DFT results

[r²SCAN] AlNa3P2 in #72: formation energy from the elements = -0.7 eV per atom
[r²SCAN] monoclinic lithium metatitanate: formation energy from the elements = -2.9 eV per atom; vs lab value: formation enthalpy = -1670.7 kJ/mol (298.15 K)
[r2SCAN+U] Fe3O8 in #166: formation energy from the elements = -0.9 eV per atom
[r²SCAN] Ga3Ta5B in #193: formation energy from the elements = -0.5 eV per atom
[r2SCAN+rVV10] Nd3Sb2Se in Immm: formation energy from the elements = -1.7 eV per atom
[r²SCAN] ZrHfN in #31: formation energy from the elements = -1.4 eV per atom
[r²SCAN] ScGaO3 in P63cm: formation energy from the elements = -3.0 eV per atom
[PBEsol] Sn15AlO32 in #69: formation energy from the elements = -1.8 eV per atom
[r²SCAN] Co3Y2Si in #166, spin polarization neglected: formation energy from the elements = -0.3 eV per atom
[r²SCAN] HfZr2C2 in C2/c: formation energy from the elements = -0.8 eV per atom
[r²SCAN] La18Mn8SiSb36 in C2: formation energy from the elements = -0.9 eV per atom
[r²SCAN] AlCo8Zr3 in #160: formation energy from the elements = -0.2 eV per atom
[r2SCAN+rVV10] AlInCdS4 in #82: formation energy from the elements = -1.0 eV per atom
[r2SCAN+rVV10] Sr in Pm-3m, no spin: formation energy from the elements = 0.0 eV per atom
[r²SCAN] copper(II) metasilicate in #51: formation energy from the elements = -2.1 eV per atom
[r2SCAN+rVV10] Sc10Sb3Te3 in #189: formation energy from the elements = -1.0 eV per atom
[r2SCAN+rVV10] Ta24B6Te47S in #6, spin polarization neglected: formation energy from the elements = -0.5 eV per atom
[r²SCAN] Ga3Ir2Sr in #63: formation energy from the elements = -0.6 eV per atom
[r2SCAN0] Hf16TmBa15O48 in #8: formation energy from the elements = -3.7 eV per atom
[r²SCAN] Mn2LaRa3O8 in #38: formation energy from the elements = -2.7 eV per atom
[r²SCAN] Al3Rh2La in #191: formation energy from the elements = -0.9 eV per atom
[r²SCAN] Ga4PbO7 in #31: formation energy from the elements = -1.9 eV per atom
[PBE0] Al8CoBe8Si7N24 in #1: formation energy from the elements = -1.2 eV per atom
[r²SCAN] TaMgLaSrO6 in #4: formation energy from the elements = -3.4 eV per atom